Simulation summary

With DFT (LDA), we obtain for CoSc₂ (I4/mcm) a net moment of 0.00 μB/atom.